Calculated properties

Task: estimate the DFT-PBEsol result for ordered AlP$_{0.5}$As$_{0.5}$ (P3m1) (under uniaxial strain of -1.5% in the [0001] direction).
Answer: strain energy E$_{s}$ 2.194 meV per atom and uniaxial stress σ (positive in tension) -2.159 GPa

Task: estimate the PET-OMAD-S (machine-learned potential) result for Sn$_{2}$PbZnP$_{3}$Sb (P1) ((100)-plane biaxial strain: +0.5%).
Answer: strain energy E$_{s}$ 0.081 meV per atom and average in-plane stress (tensile positive) 0.102 GPa